[HSE06] germanium, Bi-vacancy complex, at the measured lattice, charge 0, spin 1/2, about Cs symmetry, nucleus: Ge with 4 Ge at 2.45 to 2.48 Å, 4.2 Å from the atom with the most spin, mean of 2 alike (remark: probably depends on the cell's size; sensitive to the k-mesh; rough, as it's sensitive to the k-mesh; the isotropic part lacks core polarization): ⁷³Ge A-tensor principal component with the smallest absolute value = -2.03 MHz, ⁷³Ge principal hyperfine coupling constant of intermediate magnitude = -2.19 MHz, largest-magnitude principal value of the ⁷³Ge hyperfine tensor = -6.47 MHz
[HSE06] hexagonal germania, substitutional Al on the Ge site next to substitutional Al on the Ge site, charge -1, spin 1/2, about C1 symmetry, nucleus: Ge with 4 O at 1.70 to 1.75 Å, 3.66 Å from the atom with the most spin (remark: the isotropic part lacks core polarization): ⁷³Ge A-tensor principal component with the smallest absolute value = 0.82 MHz, ⁷³Ge principal hyperfine coupling constant of intermediate magnitude = 1.03 MHz, largest-magnitude principal value of the ⁷³Ge hyperfine tensor = 1.06 MHz
[HSE06] zinc-blende SiGe (F-43m), substitutional Zn on the Si site, an ordered alloy, charge 0, spin 1, about C3v symmetry, nucleus: Ge with 3 Si at 2.37 to 2.40 Å and 1 Zn at 2.46 Å, with the most spin, mean of 3 alike (remark: probably depends on the cell's size; the isotropic part lacks core polarization): ⁷³Ge A-tensor principal component with the smallest absolute value = -6.22 MHz, ⁷³Ge principal hyperfine coupling constant of intermediate magnitude = -6.85 MHz, largest-magnitude principal value of the ⁷³Ge hyperfine tensor = -21.0 MHz